First-principles data

crystal & symmetry & case & theory & result \\
\hline
Fe-Co-Pt-Ni compound Fe$_{6}$Co$_{2}$PtNi$_{3}$ & Pm, No. 6 & +1.2% (001) biaxial strain & DFT (PBE) & distance from Fe to its farthest first-shell neighbor 2.693 Å; lattice strain perpendicular to the (001) planes -1.658 % \\
FePt2Cu & Pmmm & - & DFT (PBEsol) & distance from Fe to its farthest first-shell neighbor 2.747 Å \\